{"formula": "amorphous-phase InGaZnO4", "case": "O atom (bonded to 4 Zn; 2.61 Å from the defect) at an O vacancy holding one H (charge +1; as H on metal; the missing O was bonded to 1 In, 1 Ga and 2 Zn; nearest metals Ga at 2.0 Å, Zn at 2.2 Å, Zn at 2.4 Å, In at 3.0 Å and Ga at 3.1 Å)", "xc": "r2SCAN meta-GGA", "remark": "not checked against measurements; a learned potential made the glass; without the cell's charged background, about 0.2 eV higher per unit of positive charge; with the core hole its sign may differ", "O 1s XPS binding energy shift (initial-state approximation) referenced to the mean of all O sites in the defect-free film [eV]": 0.30, "O 1s binding energy shift in the initial-state approximation, relative to the same atom without the defect [eV]": 0.20}